1. gallium-doped wurtzite Al₀.₈₃Sc₀.₁₇N (8.33% of cation sites), zero stress, single Al₃₆Sc₈Ga₄N₄₈ SQS, homogeneous polarization switching via the nonpolar h-BN-like phase: r²SCAN+rVV10 (remark: this method missed its lab check; real films switch at far lower fields) intrinsic coercive field from the path's steepest slope (forward) 23.3 MV/cm, intrinsic coercive field from the path's steepest slope (backward) 23.1 MV/cm
2. P42/nmc tetragonal Hf₀.₇₅Zr₀.₂₅O₂, Ba on 3.12% of cation sites, compensating O vacancies on 1.56% of O sites, zero pressure, one Hf₂₃Zr₈BaO₆₃ SQS: LDA (remark: the same calculation in r2SCAN+rVV10 missed its lab check; the tetragonal cell is distorted, and is tetragonal only on average) mean static permittivity (at fixed strain) 35.1, lowest principal static permittivity (at fixed strain) 29.4, middle principal static permittivity (at fixed strain) 30.4, highest principal static permittivity (at fixed strain) 45.5